Simulation summary

| crystal | symmetry | method | remark | magnetic moment [Bohr magnetons per atom] |
|---|---|---|---|---|
| Mn3FeNi2 | P4/mmm, No. 123 | HSE06 | doubtful: it relaxed to a cell whose proportions differ from the given one's by over 8% | 2.82 |
| Sc4TiVPd6 | C2/m, No. 12 | PBEsol | - | 0.25 |